Computed values

We ran DFT-r2SCAN on a two-dimensional crystal of ordered WSe<sub>1.5</sub>S<sub>0.5</sub> in Cm (1 layer) (remark: doubtful) and found that its electron affinity (EA) is 3.74 eV.
When InAl4P3As2 in Imm2 is calculated with DFT-PBEsol, the lowest ω<sub>opt</sub>(Γ) (< 0 if imaginary) is 57.00 cm⁻¹.
When ordered Sn<sub>0.5</sub>Si<sub>0.5</sub>O<sub>2</sub> in Cmmm is calculated with HSE06@PBE, the calculated bandgap is 3.66 eV.
We ran DFT-PBE on the (110) facet of Ti<sub>2</sub>MoAl in Fm-3m (6.7 Å film) and found that its electron work function is 4.53 eV.
We ran DFT-PBEsol on the As<sub>Si</sub> defect (11-fold site) in Fe<sub>3</sub>Al<sub>2</sub>Si<sub>3</sub> in P-1 (1 in 12) and found that its unit-cell parameter a is 4.576 Å, its length of lattice vector b is 6.292 Å, its c-axis lattice parameter is 7.424 Å, its average nearest-neighbor distance at the 11-coordinate dopant site is 2.549 Å and its per-atom volume change ΔV/V<sub>0</sub> is 0.986 %.
We ran LDA (VWN) on HfPtS<sub>4</sub> in P2/m (remark: doubtful: the cell's symmetry or starting geometry may have kept it from a lower structure) and found that its calculated bandgap is 0.65 eV.
As measured, AlN (hexagonal, P63mc) has a formation enthalpy of -1.648 eV/atom (298 K). We ran DFT (LDA) on AlN in Fm-3m (remark: doubtful: it includes the strain energy of another functional's geometry) and found that its formation enthalpy is -1.83 eV per atom.
We ran DFT-r2SCAN on the F<sub>O</sub> defect (site 2 of 2) in layered Li<sub>2</sub>MnO<sub>3</sub> (1 in 18) and found that its substitution energy E<sub>sub</sub> is -0.70 eV.